Rh2Sn5 (C2/c, no. 15)
functional: r2SCAN
Fermi-level density of states g(E_F) in the presence of SOC: 0.42 per eV per atom

CeNCl (P4/nmm)
functional: r2SCAN
number of 3p electrons per chlorine atom in filled states: 5.4
Cl 3p-band center vs. VBM (occupied states): -2.93 eV

VW2Mo (F-43m)
functional: r2SCAN
shortest V–Mo bond length: 2.70 Å
shortest V–W bond length: 2.70 Å
W–W nearest-neighbor distance: 2.70 Å

C14H13BN6ORuS (P-1, no. 2)
functional: r²SCAN+rVV10
m_e* (DOS): 10 m_0
N_C (300 K): 8.4e+20 per cm³
energy difference between the first and second conduction bands: 0.06 eV
effective mass of holes: 43 m_0
effective hole mass for density of states calculations: 11 m_0
valence-band effective DOS at 300 K: 9.2e+20 per cm³

Nb3Ru4Zr (Pmmm, no. 47)
functional: r2SCAN
real part of the dielectric function at 633 nm: 13
ε_2 at 633 nm: 23

AcK2NpTe4 (P2/m, no. 10)
functional: r²SCAN+rVV10
E(VB) − E(VB−1) in the spin channel of the valence-band maximum: 0.21 eV

Fe4Ni4Rh5 (I4/m, no. 87)
functional: r2SCAN
average QTAIM charge of Fe: 0.61 e
average QTAIM charge of Ni: -0.05 e
average QTAIM charge of Rh: -0.45 e

KBiMgI6 (P312)
functional: r²SCAN+rVV10
electron effective mass: 0.99 m_0